DFT results

non-crystalline In–Ga–Zn oxide with [In]:[Ga]:[Zn] = 4:2:3, In atom (bonded to 5 O; 3.90 Å from the defect) at an O vacancy holding one H (charge +1; as H on metal; the missing O was bonded to 1 In, 1 Ga and 2 Zn; nearest metals Ga at 1.7 Å, Zn at 2.1 Å, In at 2.5 Å, Zn at 2.8 Å and Zn at 3.5 Å) | HSE06 on r2SCAN geometries (remark: such values missed their lab check, which had only other elements; a learned potential made the glass) | C_Q(¹¹⁵In): 247 MHz
reduced-density amorphous InGaZnO4 (ρ = 4.75 g cm⁻³), In atom (bonded to 5 O at 2.02 to 2.22 Å), defect-free, quenched sample 7 | r2SCAN (remark: such values missed their lab check, which had only other elements; a learned potential made the glass) | C_Q(¹¹⁵In): -212 MHz | η (EFG): 0.38
amorphous In-Zn oxide (In:Zn = 1:3), In atom (bonded to 5 O at 2.11 to 2.27 Å), defect-free, quenched sample 4 | r2SCAN with semicore states (remark: such values missed their lab check, which had only other elements; a learned potential made the glass) | C_Q(¹¹⁵In): 273 MHz
non-crystalline In–Ga–Zn oxide with [In]:[Ga]:[Zn] = 3:1:1, In atom (bonded to 5 O; 3.19 Å from the defect) at interstitial H (charge -1; as H on metal; nearest metals Ga at 1.6 Å, Ga at 2.1 Å, Ga at 3.1 Å, In at 3.2 Å and In at 3.2 Å) | LAK on r2SCAN geometries (remark: such values missed their lab check, which had only other elements; a learned potential made the glass; usually not the lowest form at this charge) | C_Q(¹¹⁵In): 306 MHz
non-crystalline In–Ga–Zn oxide with [In]:[Ga]:[Zn] = 2:1:1, In atom (bonded to 5 O and 1 H; to 6 O without the defect; 2.11 Å from the defect) at an O vacancy holding one H (charge +1; as H on metal; the missing O was bonded to 2 In, 1 Ga and 1 Zn; nearest metals In at 2.1 Å, Zn at 2.2 Å, In at 2.2 Å, Ga at 2.5 Å and Zn at 3.0 Å) | r2SCAN (remark: such values missed their lab check, which had only other elements; a learned potential made the glass) | C_Q(¹¹⁵In): 277 MHz | η (EFG): 0.09
a-In-Ga-O (cation ratio In:Ga = 1:1), In atom (bonded to 6 O; 3.80 Å from the defect) at an O vacancy holding one H (charge +1; as H on metal; the missing O was bonded to 3 In and 1 Ga; nearest metals Ga at 1.8 Å, In at 2.3 Å, In at 2.4 Å, Ga at 3.2 Å and In at 3.3 Å) | r2SCAN (remark: such values missed their lab check, which had only other elements; a learned potential made the glass) | C_Q(¹¹⁵In): -198 MHz | η (EFG): 0.22
a-In-Zn-O (cation ratio In:Zn = 2:1), In atom (with a share of the trapped electrons; neighbours O at 2.08, 2.09, 2.24 and 2.29 Å; nearest metal Zn at 2.58 Å; 1.68 Å from the defect) at an O vacancy (charge 0; the missing O was bonded to 3 In and 1 Zn; nearest metals In at 1.7 Å, Zn at 1.8 Å, In at 2.2 Å, In at 3.0 Å and In at 3.3 Å) | HSE06 on r2SCAN geometries (remark: such values missed their lab check, which had only other elements; a learned potential made the glass; it may ionize in a larger cell) | C_Q(¹¹⁵In): 222 MHz | η (EFG): 0.14
amorphous In-Ga oxide (In:Ga = 2:1), In atom (bonded to 6 O; 3.75 Å from the defect) at an O vacancy holding two H (charge 0; as two H on metals; the missing O was bonded to 3 In and 1 Ga; nearest metals Ga at 1.9 Å, In at 2.2 Å, In at 2.3 Å, In at 2.5 Å and In at 3.4 Å) | HSE06 on r2SCAN geometries (remark: such values missed their lab check, which had only other elements; a learned potential made the glass) | C_Q(¹¹⁵In): 133 MHz
glassy In2O3, In atom (bonded to 5 O at 2.08 to 2.35 Å), defect-free, quenched sample 3 | r2SCAN (remark: such values missed their lab check, which had only other elements; a learned potential made the glass) | C_Q(¹¹⁵In): -205 MHz | η (EFG): 0.43
non-crystalline In–Ga–Zn oxide with [In]:[Ga]:[Zn] = 10:1:1, In atom (with a share of the trapped electrons; neighbours O at 2.08, 2.11 and 2.17 Å; nearest metal In at 2.69 Å; 2.64 Å from the defect) at an O vacancy holding one H (charge -1; as H on metal; the missing O was bonded to 3 In; nearest metals In at 2.1 Å, In at 2.2 Å, In at 2.3 Å, In at 2.6 Å and In at 3.6 Å) | r2SCAN (remark: such values missed their lab check, which had only other elements; a learned potential made the glass; it may ionize in a larger cell; metals trap two of the electrons, and in HSE06 such forms are almost never as stable as charge +1) | C_Q(¹¹⁵In): 95 MHz | η (EFG): 0.33
amorphous In-Ga-Zn oxide (In:Ga:Zn = 5:1:3), In atom (bonded to 5 O and 1 H; to 6 O without the defect; 1.89 Å from the defect) at an O vacancy holding one H (charge -1; as H on metal; the missing O was bonded to 2 In, 1 Ga and 1 Zn; nearest metals In at 1.8 Å, In at 1.9 Å, In at 2.7 Å, In at 3.3 Å and Ga at 3.6 Å) | r2SCAN (remark: such values missed their lab check, which had only other elements; a learned potential made the glass; it may ionize in a larger cell; metals trap two of the electrons, and in HSE06 such forms are almost never as stable as charge +1) | C_Q(¹¹⁵In): 185 MHz | η (EFG): 0.65
non-crystalline In–Ga–Zn oxide with [In]:[Ga]:[Zn] = 2:1:2, In atom (bonded to 5 O; 3.43 Å from the defect) at an O vacancy holding two H (charge 0; as two H on metals; the missing O was bonded to 2 In, 1 Ga and 1 Zn; nearest metals Zn at 1.9 Å, In at 2.2 Å, Ga at 2.3 Å, In at 2.6 Å and Zn at 3.1 Å) | HSE06 on r2SCAN geometries (remark: such values missed their lab check, which had only other elements; a learned potential made the glass; includes a lasting rearrangement of the glass) | C_Q(¹¹⁵In): 325 MHz
non-crystalline In–Ga–Zn oxide with [In]:[Ga]:[Zn] = 4:1:1, In atom (bonded to 5 O; to 6 O without the defect; 2.51 Å from the defect) at an O vacancy (charge +2; the missing O was bonded to 3 In and 1 Ga; nearest metals Ga at 2.1 Å, In at 2.5 Å, In at 2.5 Å, In at 2.6 Å and Zn at 2.8 Å) | LAK on r2SCAN geometries (remark: such values missed their lab check, which had only other elements; a learned potential made the glass) | C_Q(¹¹⁵In): 184 MHz